Calculated properties

At the GGA-PBEsol level, TaRh2Cu [P4/mmm] shows a phonon-limited resistivity at 300 K of 9 μΩ cm.
At the DD-RSH-CAM level, LiNaSc₂Se₄ [I-4] shows a theoretical band gap of 4.3 eV.
At the MACE-MPA-0 (machine-learned potential) level, CaMg₃Se₄ [Cm] shows a volume of 29 Å³ per atom.
According to BLYP, As₂LaNi₂ [I4/mmm] (ε_biax = +1.5% in the (001) plane) has a density of states within about 0.2 eV of the Fermi level of 0.462 states/eV per atom.
According to r²SCAN, Ca₃Pb₂Se₆Sn [C2/m] has a theoretical band gap of 0.5 eV.
At the SCAN level, Hf₃InN [Pm-3m] shows a volume of 17 Å³ per atom.
According to LAK, AsLa₂Pd₂Sn [P-6m2] (keeping the La₂Pd₂GeAs lattice) has a density of states within about 0.2 eV of the Fermi level of 0.453 states/eV per atom.
According to HSE, Co₃Zn [P-6m2] has a magnetic moment of 1.4 μB per atom.